First-principles data

Compound & Space group & Case & Functional & Remark & Result \\
\hline
Ti$_5$Mo$_3$ intermetallic & P4/mmm & (110) facet, 6.7 Å film & DFT (r2SCAN) & - & electronic DOS in a window of about ±0.2 eV centered on the Fermi energy 1.520 states/eV per atom \\
PuPd$_5$Al$_2$ intermetallic & C2/m & - & DFT-LDA & - & electronic DOS in a window of about ±0.4 eV centered on the Fermi energy 1.249 states/eV per atom; maximum spin magnetic moment on a single atom 4.639 Bohr magnetons \\
HgSnBi$_2$ intermetallic & R$\bar{3}$m & (11$\bar{2}$0) facet, 8.8 Å film & PET-OMat-S (machine-learned potential) & - & surface energy γ 0.26 J/m² \\
Ca$_2$AsI & R$\bar{3}$m & - & HISS+SOC & - & theoretical smallest direct gap 2.897 eV \\
RbKBi2O4 & C2 & (100) surface, 13.1 Å film & hybrid DFT (HSE06) & - & theoretical smallest direct gap 3.099 eV \\
yttrium gallium nitride (Y$_3$GaN) & Cmcm & - & MS0 & - & electronic DOS in a window of about ±0.4 eV centered on the Fermi energy 0.643 states/eV per atom \\
Fe2Ir5Ni2 & - & (001) film, about 11 Å thick (on the ordered crystal's own axes) & DFT (PBEsol) & not the ground state & theoretical band gap 0.00 eV \\
AlGe9Si2 & P-1 & far pair & GFN1-xTB (tight binding) & - & binding energy E$_b$ of the defect pair (negative for attraction) 0.092 eV \\
W$_2$Se$_3$Te & P$\bar{6}$m2 & neutral vacancy on the W sublattice (V$_{\mathrm{W}}$) (site 1 of 3), 36-atom cell, from the pure elements & SevenNet-0 (machine-learned potential) & doubtful: it includes the strain energy of another functional's geometry & ΔE$_f$ 2.83 eV \\
Hf$_2$PtSe$_4$Te$_2$ & - & neutral Pt-on-Se antisite defect (Pt$_{\mathrm{Se}}$) (site 3 of 4) in a sheet, 27-atom cell & DFT-LDA & - & IP 5.09 eV \\
copper zirconium phosphide (CuZrP$_2$) & P4/nmm & Cu-site Au (Au$_{\mathrm{Cu}}$), 1 in 8 & HISS & - & electronic DOS in a window of about ±0.4 eV centered on the Fermi energy 0.220 states/eV per atom \\
AgCu$_8$In$_3$ intermetallic & P3m1 & In-site Sn (Sn$_{\mathrm{In}}$) (next to 3 Ag, 12 Cu and 1 In), 1 in 9 & DFT (r2SCAN) & - & substitutional energy 0.28 eV \\
Li$_2$Ba$_2$PSb & P$\bar{6}$m2 & neutral vacancy on the P sublattice (V$_{\mathrm{P}}$), 24-atom cell & BLYP & doubtful: the moment doesn't fit the electron count, so bands are partly filled on this k-mesh & net spin magnetization integrated over the cell 0.761 Bohr magnetons; maximum spin magnetic moment on a single atom 0.096 Bohr magnetons \\
CaPd$_2$GeSi (100) & I4mm & 6.3 Å film & DFT (PBEsol) & - & theoretical band gap 0.00 eV \\
calcium molybdenum oxide (Ca$_2$MoO$_5$) & C2 & (100) facet, 12.9 Å film & DFT (PBEsol) & - & IP 5.47 eV \\
pyrite IrO$_2$ & - & Ir-site Cd (Cd$_{\mathrm{Ir}}$), 6.25% Cd & OFR2 & - & electronic DOS in a window of about ±0.4 eV centered on the Fermi energy 0.611 states/eV per atom \\